First-principles data

r2SCAN meta-GGA predicts that La₃Ni₃Bi intermetallic (P6₃/m, hexagonal) has an unscreened Drude plasma energy of 2.61 eV, an unscreened plasma energy (minimum over polarisation directions) of 1.65 eV, a lowest plasmon excitation energy of 12.21 eV, an absorptance averaged over the solar spectrum in the opaque limit of 47 %, a daylight transmittance of a 10 nm film of 24 % and a hyperbolic window width of 0.00 eV.

r2SCAN+U+rVV10 gives Cs₂CoPdO₄ (cesium cobalt palladium oxide) (C2/m, monoclinic) an electron effective mass of 12.00 m0.

r2SCAN+rVV10 predicts that RbBi2Cl7 (Cmmm) has a conduction-band density-of-states effective mass of 0.60 m0, an effective DOS Nc (T = 300 K) of 1.2e+19 cm⁻³, an energy of the next conduction band above the lowest one of 0.52 eV, a hole effective mass mh* of 0.60 m0, a DOS effective mass m*_DOS (holes) of 0.89 m0 and an effective valence band density of states (300 K) of 2.1e+19 cm⁻³.

r2SCAN meta-GGA gives Hf₄ZrGa intermetallic (C2/m, monoclinic) a mean net atomic charge of Hf from Bader analysis of 0.21 e, a mean net atomic charge of Zr from Bader analysis of 0.51 e and a mean net atomic charge of Ga from Bader analysis of -1.34 e.

r2SCAN+rVV10 predicts that Cs3GeCl6 (P21/c) has a mean net atomic charge of Cs from Bader analysis of 0.87 e, a mean net atomic charge of Ge from Bader analysis of 1.50 e and a mean net atomic charge of Cl from Bader analysis of -0.69 e.

r2SCAN meta-GGA predicts that AuCu3-type NdPt₃ has an interband imaginary permittivity ε″ at 3 eV of 18 and an interband imaginary permittivity ε″ at 5 eV of 13.

r2SCAN meta-GGA predicts that Mg4Ag2Ga5 (P2/m) has a DOS at the Fermi level of 0.32 per eV per atom.

r2SCAN+rVV10 gives Rb6IBr5 (C2/m) a convex hull distance ΔE_hull of 7 meV per atom, a cohesive energy (E_coh) of 3.09 eV per atom, a crystal density of 3.46 g cm⁻³ and a formation energy per atom including spin-orbit coupling of -1.927 eV per atom.